{"compound": "lone H2 molecule on free-standing 2D 1H-MoTe2 with one Te vacancy in its upper atomic plane", "method": "HSE06-D3(BJ) on r2SCAN+rVV10 geometries", "remark": "r2SCAN+rVV10 missed its lab check on the few such cases measured; the molecule can also react with the sheet", "adsorption energy in the physisorption well on the upper side, negative if bound [eV]": -0.120}
{"compound": "clean GaP(110)", "system": "reaction InCH3(g) → InCH3* (adsorption of a growth species), 1.25 nm² cell", "method": "r2SCAN+rVV10", "remark": "not checked against measurements", "E_ads (negative = bound) [eV]": -2.08}
{"compound": "S_ad on IrSi(011) (Si termination)", "system": "lattice parameters ordered b < a < c, 1.3 atoms nm⁻² S, most stable position", "method": "r2SCAN+rVV10 on rescaled rev-vdW-DF2 geometries", "remark": "the same calculation in rev-vdW-DF2 missed its lab check on pure metals", "adsorption energy of S relative to H2S(g) − H2(g) (negative = exothermic) [eV]": -1.27}
{"compound": "O_ad on ScSi(010) (Sc termination)", "system": "axes c < a < b, 1.7×10¹⁴ O atoms/cm², most stable site", "method": "RPBE on rescaled rev-vdW-DF2 geometries", "remark": "the same calculation in rev-vdW-DF2 missed its lab check on pure metals", "adsorption energy of O relative to H2O(g) − H2(g) (negative = exothermic) [eV]": -1.21}